Calculations on substitutional S on the Al site at the Σ5 (210)[001] symmetric tilt grain boundary in L1₂-ordered Al3Sc (replacing the most tightly squeezed aluminum atom, one solute atom for every 1.12 nm²) with r2SCAN (remark: not checked against measurements) yield a segregation energy from a substitutional site in bulk Al3Sc (negative if bound) of 0.02 eV.